First-principles data

Sn9Rb4 [I4mm] / HSE06 hybrid DFT / theoretical band gap: 1.63 eV